Computed values

Ru-Pt-Ag compound Ru$_{3}$Pt$_{2}$Ag (space group Cm), (010) surface plane, 6.8 Å film / DFT-HSE06 / computed band gap E$_{g}$ 0.00 eV
YAgSe$_{2}$ (yttrium silver selenide) (space group P$\bar{3}$m1), (11$\bar{2}$0) surface plane, 16.1 Å film / HISS / computed band gap E$_{g}$ 2.67 eV
Y-Sc-Ir-Ni compound YScIrNi (space group F$\bar{4}$3m), (110) surface plane, 4.6 Å film / DFT-HSE06 / computed band gap E$_{g}$ 0.00 eV
SnCdGe$_{2}$O$_{6}$(010) surface (space group C2/c), 10.0 Å film / SG4 / computed band gap E$_{g}$ 1.39 eV
ordered ZnS$_{0.25}$Se$_{0.75}$ (space group P3m1) / DFT-HSE06 / computed band gap E$_{g}$ 2.45 eV
Na$_{2}$MgSnSe$_{4}$ (sodium magnesium tin selenide) (space group I$\bar{4}$), (100) surface plane, 13.8 Å film / HISS / computed band gap E$_{g}$ 2.96 eV
ordered Mg$_{0.2}$Cd$_{0.2}$Hg$_{0.6}$Te(010) surface (space group Imm2), 6.9 Å film / DFT-HSE06 / computed band gap E$_{g}$ 1.55 eV
Ba$_{2}$CaIn$_{2}$Sb$_{4}$ (barium calcium indium antimonide) (space group C2/m), (010) surface plane, 5.1 Å film / DFT-r2SCAN / computed band gap E$_{g}$ 0.17 eV
MgIn2 (space group Cm), (010) surface, 6.7 Å film / DFT-PBEsol / computed band gap E$_{g}$ 0.00 eV
Ti-Mn-Pt compound TiMn$_{2}$Pt$_{3}$ (space group Cmmm), (010) surface plane, 17.7 Å film / DFT-r2SCAN (remark: not the ground state; doubtful) / computed band gap E$_{g}$ 0.00 eV
ordered TiMo$_{0.5}$W$_{0.5}$Ag$_{3}$Al$_{3}$ (space group Fmmm) / DFT-HSE06 / computed band gap E$_{g}$ 0.00 eV
K2IClF2 (space group I4mm) / HSE12s / computed band gap E$_{g}$ 2.79 eV
Ag-Zn compound AgZn$_{4}$ (space group C2/m), (100) surface plane, 11.8 Å film / HSEsol / computed band gap E$_{g}$ 0.00 eV
RbC (rubidium carbide) (space group Pnma), (010) surface plane, 4.7 Å film / AM05 (remark: doubtful) / computed band gap E$_{g}$ 3.73 eV
Cu-Sn-Pb compound Cu$_{4}$Sn$_{3}$Pb$_{5}$ (space group P$\bar{4}$3m) / DFT-r2SCAN / computed band gap E$_{g}$ 0.00 eV
W-Ga-Al compound W$_{2}$Ga$_{2}$Al$_{7}$, (010)-oriented slab, about 12 Å thick (on the ordered crystal's own axes), with In for the outermost Ga / DFT-r2SCAN / computed band gap E$_{g}$ 0.00 eV